Simulation summary

Q: What does HSE06+D3(BJ) give for ordered AgBr0.5Cl1.5 (Pm)?
A: The near-Fermi-level density of states (DOS, window half-width ≈ 0.2 eV) is 0.655 states/eV per atom.

Task: estimate the GAM result for Ta2WMn (Fm-3m).
Answer: near-Fermi-level density of states (DOS, window half-width ≈ 0.4 eV) 0.696 states/eV per atom, Voigt–Reuss–Hill shear modulus 120.1 GPa, E_VRH 308.8 GPa, C11 406.3 GPa, C12 156.6 GPa and C44 117.1 GPa